First-principles data

crystal & system & functional & remark & result \\
\hline
otherwise H-covered Si(001)-2×1 & reaction AsH2C(CH3)3(g) → AsHC(CH3)3* + H* (dissociative adsorption) at neighbouring atoms of two dimers in one row (bare Si and bare Si), 2.36 nm² cell & rev-vdW-DF2//r²SCAN+rVV10 & not checked against measurements & adsorption energy before reaction (negative if bound) -1.24 eV; reaction energy (from the separated reactants to the product) -2.79 eV \\
Br adatom on Mo(110) precovered with 8.9 C atoms per nm² & supercell area of 1.12 nm² & rev-vdW-DF2 & the surface itself rearranges; the layer rearranges into a lower form than its reference; the layer has a lower arrangement that the search missed; may include a further rebuilding of the surface & shortest bond from adsorbate Br to surface Mo 2.62 Å \\